monoclinic HfO2, Sc–Y complex (Sc(Hf)–Y(Hf)), q = -1, S = 1/2, approximately C1 symmetry by PBEsol on HSE06 geometries (remark: this charge is never the stable one) => combined contribution of all hafnium atoms to the net spin magnetisation -0.04 electrons, combined contribution of all oxygen atoms to the net spin magnetisation 1.05 electrons, combined contribution of all scandium atoms to the net spin magnetisation -0.01 electrons, combined contribution of all yttrium atoms to the net spin magnetisation 0.00 electrons
HfZrO4 (Pc), La–Si complex (La(Hf)–Si(Hf)), polar orthorhombic, layer-by-layer Hf/Zr ordering on (001), defect charge 0, total spin 1/2, defect point group ≈ C1 by hybrid DFT (HSE06) (remark: a lower, rearranged state exists) => combined contribution of all hafnium atoms to the net spin magnetisation -0.01 electrons, combined contribution of all lanthanum atoms to the net spin magnetisation 0.01 electrons, combined contribution of all oxygen atoms to the net spin magnetisation 1.02 electrons, combined contribution of all silicon atoms to the net spin magnetisation 0.00 electrons, combined contribution of all zirconium atoms to the net spin magnetisation -0.01 electrons